crystal & case & theory & remark & O 1s core ionization energy (relative to the vacuum level of the surface with no adsorbate, calibrated using one experimental peak) [eV] & O 1s binding energy shift relative to the substrate peak [eV] \\
\hline
surface-hydroxylated m-HfO2(-111) (2.3 OH_t and 2.3 OH_br per nm²) & surface O atom (bonded to Hf, and to Si of the adsorbate; accepting an H bond from O; level with the adsorbate-free surface's top heavy atom) beside the adsorbed product of the step O-SiH2(NEt2)* + H2O → O-SiH2(OH)* + HNEt2 (earlier: SiH2(NEt2)2 binds at O-H and loses NEt2 as HNEt2), coverage 0.76 per nm² & HSE06 ΔSCF on r2SCAN+rVV10 geometries & its lab check passed, but had no case like this; the product may have lower forms & 535.28 & 0.09 \\
amorphous SiO2 with 4.1 OH per nm² & surface O atom (bonded to Si, and to Al of the adsorbate; 0.7 Å below the adsorbate-free surface's top heavy atom; one of 2 alike) beside the adsorbed product of the step O-H* + (O)2AlMe* → (O)3Al* + CH4 (earlier: AlMe3 monomer binds at O-H and loses Me as CH4, then the grafted group loses Me as CH4 to another O-H), coverage 0.69 per nm² & HSE06 ΔSCF on r2SCAN+rVV10 geometries & its lab check passed, but had no case like this; one small patch, and a learned potential made the glass; the surface is metastable, as it has a lower form; the product may have lower forms & 537.95 & -0.22 \\
bare wurtzite ZnO(10-10) surface & surface O atom (bonded to H and 3 Zn; 0.1 Å below the adsorbate-free surface's top heavy atom) beside reacted acetylacetone (enol) (split into C5H7O2 (on Zn) and H (on O)), coverage 0.75 per nm² & HSE06 ΔSCF on r2SCAN+rVV10 geometries & other products may be lower & 537.50 & 2.13 \\